PBE0 gives ScPb2SbO6 (P4/mmm) (P4/mmm order with 67% unlike pairs) (remark: doubtful: it includes the strain energy of another functional's geometry) an energy relative to the Fm-3m order of 44.57 meV/atom.
MACE-MPA-0 (machine-learned potential) predicts that InBiH6 (P4/mmm, no. 123) (P4/mmm order with 67% unlike pairs) has an energy relative to the Fm-3m order of 12.44 meV/atom.
PBEsol gives Ni2MnSb (P4/mmm, no. 123) (P4/mmm order with 67% unlike pairs) (remark: doubtful: it includes the strain energy of another functional's geometry) an energy relative to the Fm-3m order of 43.35 meV/atom.
WC gives NbYBa2O6 (P4/mmm, no. 123) (P4/mmm order with 67% unlike pairs) (remark: doubtful: it includes the strain energy of another functional's geometry) an energy relative to the Fm-3m order of 43.01 meV/atom.
AM05 gives Mo3Ta (Pmma, no. 51) (remark: doubtful: it includes the strain energy of another functional's geometry) an energy relative to the Fm-3m order of 18.32 meV/atom.
PBEsol predicts that Cs2AgBiBr6 (P4/mmm) (P4/mmm order with 67% unlike pairs) has an energy relative to the Fm-3m order of 33.31 meV/atom.